DFT results

Within r2SCAN meta-GGA, Cl substituting for Cu at the coincidence interface of Al-terminated θ-CuAl2(001) with Ti(0001) (areal solute density 1/1.08 nm⁻², commensurate 3:15 surface cells, θ = 15°, ε(Ti) = 0.1%, -3.6%) (remark: not checked against measurements; an idealized interface, with no sites tried inside the Ti; the partner has distorted; may depend strongly on the coverage; the host has moments that may be an artifact; the interface was relaxed in a higher electronic state; the conductor would break within itself first; the fracture surfaces are metastable) is found to have a free-surface segregation energy from its most stable form, off the lattice sites beside an empty Cu site, in bulk CuAl2 (negative if bound) (solute on the Ti fracture surface) of -5.01 eV.